First-principles data

1. reaction Hf(cyclo[CCHCHCHCH])(NH)Cl* → Hf(cyclo[CCHCHCHCH])Cl* + NH* on Hf/N-terminated HfN(100): r2SCAN+rVV10//rev-vdW-DF2 (remark: this method puts whole depositions too far uphill) ΔE_rxn (species adsorbed separately) 1.64 eV
2. reaction Ni(CH2CHCH2)(Cp)* → Ni(CH2CHCH2)* + (Cp)* on Al-terminated NiAl(100): r2SCAN+rVV10//rev-vdW-DF2 (remark: this method puts whole depositions too far uphill) ΔE_rxn (species adsorbed separately) -1.31 eV
3. bare W(110) surface, reaction W(CO)6 → W(CO)5* + CO* (dissociative adsorption), surface supercell of 1.13 nm²: r2SCAN+rVV10 (remark: not checked against measurements) ΔE_rxn from the separated reactants to the product, at the most favourable site found -6.31 eV
4. hydrogen-passivated germanium (111) surface, reaction GeCl4(g) + H* → GeCl3* + HCl(g) (exchange with a surface group; the two bonds swap partners) at a surface Ge atom, surface supercell of 1.25 nm²: rev-vdW-DF2//r2SCAN+rVV10 (remark: not checked against measurements) ΔE_rxn from the separated reactants to the separated products -0.49 eV
5. reaction Al(N(CH3)2)Cl* → AlCl* + N(CH3)2* on Al/Cu-terminated η2-CuAl(001) (axes b < c < a): optB88-vdW//rev-vdW-DF2 (remark: this method puts whole depositions too far uphill) ΔE_rxn (species adsorbed separately) 0.57 eV
6. TiSi2(131) surface step SiCl2OCH(CH3)2(ad) → SiClOCH(CH3)2(ad) + Cl(ad) (Strukturbericht C54, Si/Ti-terminated, cell edges a < b < c): rev-vdW-DF2 (remark: not checked against measurements) ΔE_rxn (species adsorbed separately) -0.86 eV
7. surface reaction SiCl3CH3_ads → CH3_ads + SiCl3_ads at the Co/Si-terminated (110) surface of CoSi2: rev-vdW-DF2 (remark: not checked against measurements) ΔE_rxn (species adsorbed separately) -0.44 eV
8. reaction cyclo[C(CH2CH3)CH2CH2CHCH]* → EtCpH* + H* on Rh(100), EtCpH: 1-ethylcyclopentadiene: rev-vdW-DF2 (remark: not checked against measurements) ΔE_rxn (species adsorbed separately) -0.47 eV
9. Si(110), with one H on each top Si atom, reaction Si-H* + Ti(NMe2)4 → Si-Ti(NMe2)3* + HNMe2 (ligand exchange on a hydrogen-ended surface), 1.25 nm² cell: RPBE//r2SCAN+rVV10 (remark: not checked against measurements) ΔE_rxn (separated reactants → separated products) 0.97 eV
10. amorphous Si2N2O with 1.7 NH2, 3.4 OH and 3.4 NH per nm², etch step (*N)(*O)2SiF + HCl(g) → (*N)(*O)SiClF + *OH (HCl breaking the Si-O back bond), at the Si that starts bonded to F at 1.59, O at 1.62, O at 1.62 and N at 1.70 Å, whose 1.62 Å bond breaks, 1.18 nm² cell: HSE06-D3(BJ)//r2SCAN+rVV10 (remark: not checked against measurements; its edge-sharing tetrahedra may be unusually reactive; one patch of a glass that a learned potential made; one site of one small amorphous model; the surface is metastable, as it has a lower form) product energy relative to the separated reactants 0.17 eV
11. CH3OH(a) → CH3(a) + OH(a) on fluorine-precovered ruthenium (0001) at 11.8 F nm⁻², A = 1.02 nm²: RPBE//rev-vdW-DF2 (remark: not checked against measurements) ΔE_rxn (species adsorbed separately) 1.56 eV
12. surface reaction Al(C2H5)2Cl* → Al(C2H5)Cl* + C2H5* on θ-phase CuAl2(101) (Al/Cu termination): rev-vdW-DF2 (remark: this method puts whole depositions too far uphill) ΔE_rxn (species adsorbed separately) 0.02 eV
13. reaction IrO(EtCp)* → IrO* + (EtCp)* on Ir(100): rev-vdW-DF2 (remark: this method puts whole depositions too far uphill; an adsorbate's ring lies on the surface, and has nearly left its metal) ΔE_rxn (species adsorbed separately) -1.33 eV
14. hydroxylated anatase TiO2(001), OH_t density = 4.7 nm⁻² (t = terminal), reaction O-H* + Ti(NEtMe)4 → O-Ti(NEtMe)3* + HNEtMe (first ligand exchange), surface supercell of 1.28 nm²: RPBE//r2SCAN+rVV10 (remark: not checked against measurements) ΔE_rxn from the separated reactants to the separated products -0.47 eV, E(separated products, best site found) − E(separated reactants) -0.66 eV, reaction energy from separated reactants to adsorbed products, before desorption 0.63 eV, desorption energy of the gas-phase product -1.11 eV
15. the reaction HF* → F* + H* on Al-terminated RuAl(100) precovered with 14.9 F per nm², 1.07 nm² cell: r2SCAN+rVV10//rev-vdW-DF2 (remark: not checked against measurements; the surface itself rearranges; the layer rearranges into a higher form than its reference, and a lower one may exist) ΔE_rxn (species adsorbed separately) -1.20 eV
16. cyclo[CH2CH2CH2CH2CHCH]* + * → cyclo[CH2CH2CH2CHCHCH]* + H* on Ti5Si3(0001) (Si/Ti-terminated): RPBE//rev-vdW-DF2 (remark: not checked against measurements; the program warned about an electronic state) ΔE_rxn (species adsorbed separately) -0.93 eV
17. amorphous SiO2 with a surface OH density of 4.1 nm⁻², reaction O-H* + O-Ti(OEt)3* → (O)2Ti(OEt)2* + EtOH (later ligand exchange; following O-H* + Ti(OEt)4 → O-Ti(OEt)3* + EtOH; the grafted Ti is bonded to one O of the surface), simulation cell of area 1.45 nm²: rev-vdW-DF2//r2SCAN+rVV10 (remark: not checked against measurements; one patch of a glass that a learned potential made) ΔE_rxn,sep at the best site found 0.89 eV
18. Zn(C2H5)F(ads) → Zn(C2H5)(ads) + F(ads) on the Pt(111) surface: rev-vdW-DF2 (remark: this method puts whole depositions too far uphill) ΔE_rxn (species adsorbed separately) 0.32 eV
19. amorphous ZnSnO3, reaction Zn-O + NH3 → Zn-NH2 + H-O of one molecule with one Zn-O bond, at one 1.92 Å bond picked for a low transition state, with the attacked Zn bonded to 4 O, and the leaving O to 2 Zn and 1 Sn at angles of 123° and 125° to the bond: PBE0-D3(BJ) on r2SCAN+rVV10 geometries (remark: the same calculation in r2SCAN+rVV10 missed its lab check on reaction energies; a learned potential made the glass; other bonds change too; the search is unsure in glasses with a metal; the attacked bond doesn't fully break) net reaction energy E_rxn (reference: molecule in vacuum and empty glass matrix, negative values favorable) 0.78 eV
20. H-covered Si(001)-2×1, reaction Si(SiH3)4(g) + H* → Si(SiH3)3* + SiH4(g) (exchange with a surface group; the two bonds swap partners) at a surface Ge atom next to Ge, 2.36 nm² cell: ωB97M-V//r2SCAN+rVV10 (remark: not checked against measurements) ΔE_rxn from the separated reactants to the separated products -0.87 eV
21. F-covered Ni(111) (1.2 F atoms per nm² on the terrace), etch step *Ni + *F → NiF(g) (the Ni is an adatom, and takes F from the terrace), cell area 0.83 nm²: rev-vdW-DF2//r2SCAN+rVV10 (remark: not checked against measurements; the open-shell product is less sure) ΔEr for forming the separated products 3.00 eV, desorption energy of the volatile product 3.16 eV
22. SiH2I2* dissociation to SiHI2* + H* on the Ni/Si termination of NiSi(111), EtCp-precovered at 1.9 nm⁻², A = 1.54 nm²: RPBE//rev-vdW-DF2 (remark: not checked against measurements) ΔE_rxn (species adsorbed separately) -1.35 eV
23. hydroxylated hexagonal La2O3(0001) at a coverage of 10.0 OH per nm², reaction O-H* + O-Zr(NEtMe)3* → (O)2Zr(NEtMe)2* + HNEtMe (later ligand exchange; following O-H* + Zr(NEtMe)4 → O-Zr(NEtMe)3* + HNEtMe; the grafted Zr is bonded to one O and one OH of the surface), surface supercell of 1.20 nm²: HSE06-D3(BJ)//r2SCAN+rVV10 (remark: not checked against measurements) ΔE to the non-interacting products (reaction energy) 0.36 eV, overall reaction energy to separated products, best site found 0.26 eV, surface reaction energy excluding product desorption -0.46 eV, desorption energy of the gas-phase product 0.82 eV
24. reaction Al(CH3CH(CH2)CH3)(iPr-amd)* → Al(CH3CH(CH2)CH3)* + iPr-amd* on Al-terminated Ni2Al3(10-11), iPr-amd: N,N'-diisopropylacetamidinate: rev-vdW-DF2 (remark: this method puts whole depositions too far uphill) ΔE_rxn (species adsorbed separately) -0.12 eV